Simulation summary

crystal  space group  method  average volume per atom [A^3/atom]
In6Bi3Te2Se  C2/m, monoclinic  hybrid DFT (HSE06)  29
Li2PtO2  Immm, orthorhombic  PET-OMat-S (machine-learned potential)  11